When Ir(CO)₄ on the (111) surface of iridium is calculated with rev-vdW-DF2 (remark: a ligand is bound by another atom than usual; some starts fell apart, so it may be short-lived), the shortest Ir(adsorbate)–Ir(surface) bond length is 2.69 Å, the d(C_ads–Ir_surf), shortest is 2.01 Å, the longest Ir-C bond length in the adsorbate is 2.06 Å, the longest C-O bond length in the adsorbate is 1.24 Å and the iridium–oxygen bond length in the adsorbate is 2.32 Å.